cubic Rb₂Te, neutral Rb-site vacancy, 24-atom supercell, Te-rich conditions
functional: PET-OMat-S (machine-learned potential)
defect formation enthalpy ΔH_f: 0.30 eV

beta-Ge₃N₄, (0001) facet, d_slab = 7.8 Å
functional: HSE06@PBE
electron affinity (EA): 4.93 eV

Sn2CGe in Cm, Ga substituting for Sn (next to 1 C), 1 in 18
functional: DFT (PBE)
substitutional energy: -0.64 eV

rhombohedral Cr₂Te₃ in No. 148, neutral Cr-site vacancy (8-fold site), 30-atom supercell, Te-rich conditions
functional: MACE-MPA-0 (machine-learned potential)
defect formation enthalpy ΔH_f: -0.22 eV

wurtzite SnC in P63mc, (10-10) surface, 12.3 Å film, hydrogen-capped
functional: DFT (PBEsol)
γ (relative to bulk and molecular H₂): -0.164 J m-2

AuCuSn2, (010) film, about 11 Å thick ({0001} on the underlying hexagonal axes), with Si for the outermost Sn
functional: DFT (PBE)
average DOS within approximately ±0.2 eV of the Fermi level: 0.478 states/eV per atom

Ga₃TeSeS, two-dimensional structure
functional: DFT (LDA)
remark: doubtful: it includes the strain energy of another functional's geometry
formation enthalpy: -0.47 eV atom⁻¹

Ba2Pd7Hg3O14 in C2/m, neutral O vacancy (site 5 of 5), 26-atom cell
functional: PW91
average DOS within approximately ±0.4 eV of the Fermi level: 0.245 states/eV per atom